crystal; space group; functional; shear modulus [GPa]; Young's modulus [GPa]
La1 S3 Ti1; Pnma, No. 62; DFT-r2SCAN; 47; 118
hexagonal yttrium oxysulphide; P-3m1, No. 164; DFT-r2SCAN; 71; 179
AgBe3AlO5; R3m; DFT-r2SCAN; 91; 238
cesium stannate; Cmcm, No. 63; DFT-r2SCAN; 19; 49
B4 Rh4 Y1; P4_2/n, No. 86; DFT-r2SCAN; 78; 210
Cd2 Cu1 Ga1 Te4; I-4, No. 82; r²SCAN+rVV10; 19; 51
Au1 Ba2 La1 O6; Pc, No. 7; DFT-r2SCAN; 30; 78
MgCN2; R-3m; r²SCAN+rVV10; 27.5; 76
Pd3 Se4 U1; Pm-3n, No. 223; DFT-r2SCAN; 26; 70
Ac1 O3 Y1; Pnma, No. 62; DFT-r2SCAN; 66; 171
ThAl4C4; P-3m1; DFT-r2SCAN; 113; 272
copper cobaltite; I4_1/amd, No. 141; r²SCAN+U; 90; 237
Ag2 Ge1 Hg1 Te4; I-4, No. 82; r²SCAN+rVV10; 14; 37
Bi1 Cu2 O4; P2/m, No. 10; r²SCAN+U; 28; 71
O4 Ru1 Tl2; Pnma, No. 62; DFT-r2SCAN; 7; 18
KTl2AlF6; Fm-3m; r²SCAN+rVV10; 9; 25
ScAg7As; P4/nmm; DFT-r2SCAN; 32; 87
C1 Mg8 O9 Ti2; R-3m, No. 166; DFT-r2SCAN; 136; 326
Cd3 Hg3 Sb3 Se12 Sn1 Tl1; R3, No. 146; r²SCAN+rVV10; 8; 21
cobalt digermanide; Fm-3m, No. 225; DFT-PBEsol; 42; 116
Hf4 Mo4 Os1 Ta3; R3m, No. 160; DFT-r2SCAN; 75; 200
antifluorite dipotassium oxide; -; DFT-r2SCAN; 15; 39
Ca1 O4 Sb2; C2/m, No. 12; DFT-r2SCAN; 16; 39
Co3 Ge2 Sn1; P-62m, No. 189; DFT-r2SCAN; 85; 217